First-principles data

Formula, Symmetry, Functional, Remark, Share of the crystal's semilocal gap that the face keeps [%]
Ag2HgSiTe3Se, P1, derived from a search for surface states (r2SCAN+rVV10), a learned potential puts a cut that couldn't be used 0.07 J/m² lower, 90
GaZn2CuS4, "I-42m, no. 121", derived from a search for surface states (r2SCAN+rVV10), may differ on a face or cut of like energy, 99